Calculated properties

formula & symmetry & method & remark & CaPb2Te3–CaSn2Te3 mixing energy (Immm endmembers as reference) [meV/atom] \\
\hline
Ca2Sn3PbTe6 & C2, monoclinic & DFT (r2SCAN) & - & 1.271 \\
CaSnPbTe3 & Imm2, orthorhombic & hybrid DFT (HSE06) & - & 1.647 \\
Ca2SnPb3Te6 & C2 & vdW-DF3-opt1 & doubtful: it includes the strain energy of another functional's geometry & 0.765 \\